DFT results

Compound  Space group  Method  Remark  Result
O3PtSr  Cmcm  GGA-PBEsol  doubtful  average high-frequency dielectric constant 7.557; n∞ (orientational average) 2.749
Ag2Al2Cu2IrNi  P-4m2  GGA-PBEsol  -  electron-phonon resistivity at 300 K 8.8 micro-ohm cm